Computed values

crystal & space group & case & functional & result \\
\hline
La$_5$Pd$_2$Au intermetallic & I4/mcm & neutral point defect V$_{\mathrm{Au}}$, simulation box of 32 atoms & r2SCAN & average nearest-neighbor outward relaxation at the defect site -0.100 angstrom; largest atomic shift in the host crystal 1.113 angstrom \\
thorium copper phosphide (ThCu$_2$P$_2$) & P$\bar{3}$m1 & (11$\bar{2}$0) surface, t$_{film}$ = 4.0 Å & r2SCAN & surface energy γ 1.0 J m⁻² \\
Cr$_4$Nb$_4$CN$_3$ & Amm2 & neutral point defect O$_{\mathrm{i}}$, simulation box of 24 atoms & LAK & near-Fermi-level density of states (DOS, window half-width ≈ 0.4 eV) 0.335 states/eV per atom \\
CuZrSiP(100) surface & P4/nmm & t$_{film}$ = 3.6 Å & PET-OMat-S (machine-learned potential) & surface energy γ 1.5 J m⁻² \\
Cd$_2$ZnAu$_6$Mg$_3$Ba$_3$ & C2 & - & PBEsol & formation energy from the elements -0.5 eV/atom \\
Co$_2$AuCu$_3$Sn$_6$ intermetallic & P312 & - & AM05 & near-Fermi-level density of states (DOS, window half-width ≈ 0.4 eV) 0.568 states/eV per atom \\
barium molybdenum fluoride (BaMoF$_6$) & R$\bar{3}$m & (11$\bar{2}$0) surface, t$_{film}$ = 3.7 Å & HSE06 & ionisation energy 6.6 eV \\
palladium bismuth arsenide (Pd$_7$BiAs$_2$) & Fmmm & neutral point defect Pd$_{\mathrm{As}}$, 30 atoms per supercell, pure elements as reference & r2SCAN & formation energy E$_f$ 1.9 eV \\